{"compound": "Li4TaCo3O8", "space_group": "R-3m, rhombohedral", "system": "-4.5% strain along the [0001] axis, no transverse cell relaxation", "method": "CHGNet 0.3.0+D3(BJ) (machine-learned potential)", "total energy per atom referenced to zero strain [meV/atom]": 7.716, "σ (uniaxial, tension positive) [GPa]": -6.424}
{"compound": "ordered Ge0.75Si0.25", "space_group": "P63mc, hexagonal", "system": "(0001) plane strained biaxially by -2.4%, remaining dimensions unchanged", "method": "Tersoff (force field)", "total energy per atom referenced to zero strain [meV/atom]": 17.30, "average of the two in-plane principal stresses (tension taken as positive) [GPa]": -5.539}